DFT results

GGA-PBEsol predicts that a V<sub>Sb</sub><sup>×</sup> center in BaPtSb [P-6m2] (24-atom host supercell) has a N(E) within ~0.4 eV of E<sub>F</sub> of 0.549 states/eV per atom.

GGA-PBE gives the Al<sub>5</sub>PAs<sub>4</sub> (11-20) surface [R3m] (6.0-Å-thick slab) an ionization potential (IP) of 5.4 eV.